Computed values

1. Si hop via Si0–Si2+–O at the (001) Si/SiO₂ interface (model A, entry 47, d_Si–Si = 2.36 Å, θ_Si–O–Si = 147°): HSE06 (CP2K, on a learned potential's structure, auxiliary basis: admm-tz2p) energy change in the hop -1.59 eV